With rev-vdW-DF2, we obtain for CH3CH(CH3)NC(CH3)NC(CH2)CH3 on Cu(111) a shortest adsorbate-to-substrate C–Cu bond distance of 2.25 Å, a shortest adsorbate-to-substrate N–Cu bond distance of 1.99 Å, a maximum C-C bond length within the adsorbate of 1.53 Å and a max. C-N bond length (adsorbate) of 1.48 Å.